Simulation summary

At the DFT (r2SCAN) level, K3NiO4 (space group I-42m) shows a calculated minimum direct band gap of 0.56 eV.
At the hybrid DFT (HSE06) level, Sr2PbS3 (space group P-3m1) shows a calculated minimum direct band gap of 2.77 eV.
According to hybrid DFT (HSE06), Tl₂PoSe₄ (space group C2/m) has a calculated minimum direct band gap of 1.12 eV and a bandgap calculated with spin–orbit coupling (SOC) of 0.97 eV.
At the DFT-PBE level, Cs₂TeF₆ (space group Fm-3m) shows a calculated minimum direct band gap of 4.29 eV.